SrMnO2(SO4) [P2_1, no. 4] by r2SCAN+U → mass density 3.80 g cm⁻³, formation energy with respect to competing phases 61 meV per atom
CuHfTaTe5 (copper hafnium tantalum telluride) [C2/m, no. 12] by r2SCAN+rVV10 → average volume per atom 28.4 Å3/atom
Mg3RuO5 (magnesium ruthenium oxide) [Cc, no. 9] by r²SCAN → formation energy -2.28 eV atom⁻¹
intermetallic Mn3FeIr2 [Amm2, no. 38] by r²SCAN → rigidity modulus 100 GPa, Young modulus 249 GPa
Sr2Mo2O5 (strontium molybdenum oxide) [I4/mmm, no. 139] by r²SCAN → average volume per atom 13.7 Å3/atom
SrTi4V3O12 [C2/m] by r2SCAN+U → average volume per atom 11.8 Å3/atom
Ca2CuSnGeAs [P6_3mc, no. 186] by r²SCAN → formation energy -0.74 eV atom⁻¹
Sr5Ca2Hf7(BO3)14 [R3] by PBE0 → average volume per atom 12.0 Å3/atom
NiAlO2 [P21/m] by r2SCAN+U → compression modulus 177 GPa
InRhO2(OH)2 (011) surface [Pm, no. 6] by r2SCAN+rVV10 → surface energy 1.45 J m⁻²
CuMgFeO4 (copper magnesium iron oxide) [Imma, no. 74] by r2SCAN+U → rigidity modulus 68 GPa, Young modulus 181 GPa
LaSi (lanthanum silicide) [Cmcm, no. 63] by r²SCAN → formation energy -0.81 eV atom⁻¹ [measured: LaSi (Pnma): formation enthalpy = -130 kJ/mol (298 K)]